* Zr2TiCu, (110) surface slab, thickness ≈ 11 Å, Au substituted for the outermost Cu: optB88-vdW work function 4.3 eV
* orthorhombic Ir2Co4Pt(100) surface [Imm2, #44], t_film = 3.9 Å: r²SCAN (remark: doubtful) work function 4.6 eV